Computed values

Crystal & Space group & Functional & Result \\
\hline
Ba3Tb2O5Cl2 & I4/mmm, no. 139 & r²SCAN & EFG tensor eigenvalue Vzz for Cl 0.92 ×10²¹ V/m²; quadrupole asymmetry parameter for chlorine 0.00; absolute value of the nuclear quadrupole coupling constant of chlorine 1.82 MHz; highest Cl NQR frequency 0.909 MHz \\
ScMgRh & Pnma, no. 62 & r²SCAN & EFG tensor eigenvalue Vzz for Sc 1.58 ×10²¹ V/m²; quadrupole asymmetry parameter for scandium 0.09; absolute value of the nuclear quadrupole coupling constant of scandium 8.39 MHz; highest Sc NQR frequency 1.80 MHz; EFG tensor eigenvalue Vzz for Mg -0.94 ×10²¹ V/m²; quadrupole asymmetry parameter for magnesium 0.15 \\
BaMgGaAl2 & Imm2, no. 44 & r²SCAN & EFG tensor eigenvalue Vzz for Ba 5.30 ×10²¹ V/m²; quadrupole asymmetry parameter for barium 0.06; absolute value of the nuclear quadrupole coupling constant of barium 30.2 MHz; highest Ba NQR frequency 15.1 MHz; EFG tensor eigenvalue Vzz for Mg -1.16 ×10²¹ V/m²; quadrupole asymmetry parameter for magnesium 0.22 \\
Rh2Pt4Cu3 & C2/m, no. 12 & r²SCAN & EFG tensor eigenvalue Vzz for Rh 2.09 ×10²¹ V/m²; quadrupole asymmetry parameter for rhodium 0.47 \\